{"compound": "o-HfO2", "space_group": "Pca21, No. 29", "system": "Zr_Hf–Ta_Hf center, charge 0, spin 1/2, about C1 symmetry, nucleus: Hf with 7 O at 2.04 to 2.26 Å, 3.38 Å from the atom with the most spin", "method": "HSE06", "remark": "the electron may be partly the host's own", "integrated spin magnetization in the atom's Voronoi volume [electrons]": 0.006, "d contribution to the site's PAW-sphere spin magnetisation [electrons]": 0.005}
{"compound": "4H-SiC", "system": "Mg_Si–As_Si center, 4H polytype, charge +1, spin 1, on the hexagonal site of Si and the quasi-cubic site of Si, about Cs symmetry, nucleus: Si with 4 C at 1.85 to 1.89 Å, 3.77 Å from the atom with the most spin, mean of 2 alike", "method": "r2SCAN on HSE06 geometries", "integrated spin magnetization in the atom's Voronoi volume [electrons]": 0.004}